DFT results

FeVO3 (R3c) by r2SCAN+rVV10 → magnetic moment 1.16 Bohr magnetons per atom; vs observed: FeVO3 (phase not stated): saturation moment per atom 0.03 μB (4.2 K, at 11 kG, weak net moment, vibrating coil magnetometer)
InAlO$_{3}$ (R32, #155) by PBEsol → effective mass of electrons 0.26 m_0
CaAl2Si2-type BaCd2As2 (P-3m1), (10-11) surface, 6.9 Å film by r2SCAN → electron affinity χ 3.50 eV
CSi$_{3}$ (P3m1, #156), at a (0001) biaxial strain of -0.5% by PBEsol (remark: doubtful) → D(E) averaged from about 0.4 eV below to about 0.4 eV above E$_{F}$ 0.214 states/eV per atom